Calculated properties

At the r2SCAN meta-GGA level, Ca2Cs in P6_3/mmc shows a formation energy from the elements of 0.2 eV/atom.

According to optB86b-vdW, tantalum triselenide (TaSe3) in P2_1/m has a formation energy from the elements of -0.7 eV/atom.

According to r2SCAN meta-GGA, V3Hf2Si in P6_3/mmc has a formation energy from the elements of -0.3 eV/atom.

According to r2SCAN+rVV10, Rb2Cs2Te3S3 in P1 has a formation energy from the elements of -1.0 eV/atom.

At the r2SCAN+rVV10 level, Ga2Se5 in Pnn2 shows a formation energy from the elements of -0.5 eV/atom.

At the r2SCAN meta-GGA level, Ga3NiTa5 in P6_3/mcm shows a formation energy from the elements of -0.3 eV/atom.

At the r2SCAN meta-GGA level, GaZn2Nb in P4/mmm shows a formation energy from the elements of -0.3 eV/atom.

According to r2SCAN meta-GGA, NbTiO4 in I-4m2 has a formation energy from the elements of -3.0 eV/atom.

According to r2SCAN meta-GGA, manganese(II) carbodiimide (MnCN2) in R-3m has a formation energy from the elements of -0.3 eV/atom.

According to HSE06 hybrid DFT, ScCsBr4 in P-1 has a formation energy from the elements of -2.0 eV/atom.

At the rev-vdW-DF2 level, WSi4As2P4 in P-6m2 shows a formation energy from the elements of -0.2 eV/atom.

According to r2SCAN meta-GGA, InH3 in R-3c has a formation energy from the elements of 0.3 eV/atom.

According to r2SCAN+rVV10, Ag2Al in Cmcm has a formation energy from the elements of -0.1 eV/atom.

At the HSE06+D3 level, Cd2AsI in I-42d shows a formation energy from the elements of -0.3 eV/atom.

At the HSE06 hybrid DFT level, AlBO3 in P6322 shows a formation energy from the elements of -2.7 eV/atom.

According to r2SCAN+U, NiNa5O4 in Pbca has a formation energy from the elements of -1.4 eV/atom.

At the r2SCAN meta-GGA level, TiWSi4 in F222 shows a formation energy from the elements of -0.4 eV/atom.

At the r2SCAN meta-GGA level, Be4O7Se in P1 shows a formation energy from the elements of -2.1 eV/atom.

According to HSE06 hybrid DFT, Al4Ge3O12 in C2/m has a formation energy from the elements of -2.5 eV/atom.

At the r2SCAN+U level, Rh2CrFe2LiO8 in P4_32_12 shows a formation energy from the elements of -1.6 eV/atom.

At the HSE06 hybrid DFT level, Zn2Te7O16 in C2 shows a formation energy from the elements of -1.0 eV/atom.

At the r2SCAN meta-GGA level, Sn3LaLiTe5 in R3m shows a formation energy from the elements of -0.8 eV/atom.

At the r2SCAN meta-GGA level, SnAl2Cu13S16 in I-42m shows a formation energy from the elements of -0.5 eV/atom.

According to r2SCAN meta-GGA, Al3Co2Mn in P4/mmm has a formation energy from the elements of -0.5 eV/atom.